Task: estimate the DFT-LDA result for In2SeS (R3m).
Answer: lowest ω_opt(Γ) (< 0 if imaginary) 43.67 cm⁻¹

Q: What does rev-vdW-DF2 give for 1T-tantalum diselenide (-0.75% (0001) biaxial strain)?
A: The lowest ω_opt(Γ) (< 0 if imaginary) is 150.8 cm⁻¹.

Q: What does GGA-PBE give for tetragonal zirconium oxysulfide (P4/nmm) (uniaxial [110] strain of -1%)?
A: The lowest ω_opt(Γ) (< 0 if imaginary) is 160.3 cm⁻¹.

Q: What does MACE-MPA-0 (machine-learned potential) give for Ba3Bi2O6 (I4/mmm)?
A: The lowest ω_opt(Γ) (< 0 if imaginary) is 34.05 cm⁻¹.

Q: What does MACE-MPA-0 (machine-learned potential) give for LaLuO3 (P3m1)?
A: The lowest ω_opt(Γ) (< 0 if imaginary) is 81.33 cm⁻¹.

Q: What does DFT-LDA give for a nanosheet of tantalum ditelluride (under an in-plane biaxial strain of +4.5%)?
A: The lowest ω_opt(Γ) (< 0 if imaginary) is 92.04 cm⁻¹.

Q: What does DFT-LDA give for ditantalum nitride (P-3m1)?
A: The lowest ω_opt(Γ) (< 0 if imaginary) is 107.6 cm⁻¹.

Task: estimate the MACE-MPA-0+D3(BJ) (machine-learned potential) result for lithium formate monohydrate (LiCH3O3) (biaxially strained by -1.5% in the (001) plane, cell otherwise fixed).
Answer: lowest ω_opt(Γ) (< 0 if imaginary) 40.64 cm⁻¹